DFT (LDA) run on chromium aluminum phosphide (Cr6AlP) (space group Pm-3), neutral vacancy on the P sublattice (V_{P}), 32-atom cell, from the pure elements (remark: doubtful: it includes the strain energy of another functional's geometry) finished: formation energy E_f = 4.9 eV
DFT-r2SCAN run on Nb2VPd9 intermetallic (space group P4/mmm), neutral vacancy on the Nb sublattice (v_{Nb}), 24-atom cell, from the pure elements (remark: doubtful) finished: formation energy E_f = 1.5 eV